First-principles data

Compound, Symmetry, Functional, Lowest zone-center optical phonon frequency (negative if imaginary) [cm⁻¹]
tetragonal GaCu2LuS4, I-4, r2SCAN, 61.31